1. NaCl-type caesium iodide(110) surface, 8.1 Å thick film: PBEsol specific surface energy 0.16 J/m2